First-principles data

We ran GGA-PBE on NbTaN₂ in P-6m2, #187 and found that its D_calc is 11.45 g cm⁻³, its nearest-neighbor distance averaged over all atoms is 2.235 angstrom, its unit cell dimension a is 2.956 angstrom, its c-axis length is 5.783 angstrom and its average nearest-neighbor distance at the 6-coordinate Nb site is 2.241 angstrom.
We ran GGA-PBE on Nb₂TaP₃ in Immm, #71 and found that its D_calc is 7.789 g cm⁻³, its nearest-neighbor distance averaged over all atoms is 2.497 angstrom, its unit cell dimension a is 3.581 angstrom, its b-axis length is 5.057 angstrom, its c-axis length is 10.82 angstrom and its average nearest-neighbor distance at the 6-coordinate P site is 2.539 angstrom.
We ran GGA-PBE on LuYO3 in P3m1 and found that its D_calc is 7.833 g cm⁻³, its nearest-neighbor distance averaged over all atoms is 2.246 angstrom, its unit cell dimension a is 3.618 angstrom, its c-axis length is 5.833 angstrom and its average nearest-neighbor distance at the 7-coordinate Lu site is 2.342 angstrom.
We ran GGA-PBEsol on PbCsI₂Br in Pmmm, #47 (started as P21/m) and found that its D_calc is 5.097 g cm⁻³, its nearest-neighbor distance averaged over all atoms is 3.280 angstrom, its unit cell dimension a is 4.543 angstrom, its b-axis length is 5.826 angstrom, its c-axis length is 8.294 angstrom and its minimum distance from Pb to any other atom is 2.913 angstrom.
We ran DFT-LDA on half-Heusler ScPdSb in F-43m and found that its D_calc is 7.451 g cm⁻³, its nearest-neighbor distance averaged over all atoms is 2.704 angstrom, its unit cell dimension a is 6.244 angstrom and its average nearest-neighbor distance at the 8-coordinate Pd site is 2.704 angstrom.
When NbInO₂ in R-3m, #166 is calculated with GGA-PBEsol, the D_calc is 6.977 g cm⁻³, the nearest-neighbor distance averaged over all atoms is 2.328 angstrom, the unit cell dimension a is 2.989 angstrom, the c-axis length is 22.12 angstrom and the average nearest-neighbor distance at the 6-coordinate In site is 2.989 angstrom.
When NbHf₂C₂N in I4mm, #107 is calculated with GGA-PBE, the D_calc is 11.41 g cm⁻³, the nearest-neighbor distance averaged over all atoms is 2.263 angstrom, the unit cell dimension a is 3.211 angstrom, the c-axis length is 13.77 angstrom and the average nearest-neighbor distance at the 6-coordinate Nb site is 2.279 angstrom.
When WHfO₅ in I4mm, #107 is calculated with r2SCAN meta-GGA, the D_calc is 5.473 g cm⁻³, the nearest-neighbor distance averaged over all atoms is 1.867 angstrom, the unit cell dimension a is 5.288 angstrom, the c-axis length is 9.597 angstrom and the average nearest-neighbor distance at the 5-coordinate Hf site is 2.002 angstrom.
When PtVCa₂O₆ in C2/m, #12 is calculated with GGA-PBEsol, the D_calc is 6.442 g cm⁻³, the nearest-neighbor distance averaged over all atoms is 2.030 angstrom, the unit cell dimension a is 9.839 angstrom, the b-axis length is 3.046 angstrom, the c-axis length is 7.263 angstrom and the interaxial angle β in the conventional cell is 91.06 deg.
We ran GGA-PBEsol on Na₂GeO₂ in C2/c, #15 and found that its D_calc is 2.983 g cm⁻³, its nearest-neighbor distance averaged over all atoms is 2.014 angstrom, its unit cell dimension a is 7.034 angstrom, its b-axis length is 10.21 angstrom, its c-axis length is 5.556 angstrom and its interaxial angle β in the conventional cell is 122.9 deg.
We ran rev-vdW-DF2 on AlInB₂N₄ in P-6m2, #187 and found that its D_calc is 3.575 g cm⁻³, its nearest-neighbor distance averaged over all atoms is 1.781 angstrom, its unit cell dimension a is 3.085 angstrom, its c-axis length is 12.37 angstrom and its average nearest-neighbor distance at the 3-coordinate In site is 1.781 angstrom.
We ran GGA-PBEsol on VCr in Pm-3m and found that its D_calc is 7.182 g cm⁻³, its nearest-neighbor distance averaged over all atoms is 2.491 angstrom, its unit cell dimension a is 2.876 angstrom and its average nearest-neighbor distance at the 8-coordinate Cr site is 2.491 angstrom.